Calculated properties

compound  symmetry  case  functional  remark  average volume per atom [A^3/atom]
Nb3Si5C8  P3m1  at p = 6 GPa  r2SCAN  -  11.5
Ca4Au3Sb  I4/mmm  -  PBEsol  -  23.9
BaSrZrTiO6  F-43m  uniaxially strained by +4.5% along [001]  PBEsol+U  -  13.7
Ta2Ir5RuC4  I4/mmm  -  MACE-MPA-0 (machine-learned potential)  -  11.9
Rh5Ge  C2/m  -3% biaxial strain in the (001) plane  MACE-MPA-0 (machine-learned potential)  -  13.6
Nb5Cr  Cmmm  -  TM  doubtful: the cell isn't fully relaxed  16.8
LiGa3As2Se2  P-4m2  -  rev-vdW-DF2  -  23.3
In2Zr2Se3S3  Pm  -  r2SCAN  -  24.7